Calculated properties

r2SCAN meta-GGA predicts that the (110) surface plane of chalcopyrite InLiSe2 has an IP of 6.2 eV.
r2SCAN meta-GGA gives the (101) surface plane of Mo2ThO8 in P4/nnc an IP of 8.0 eV.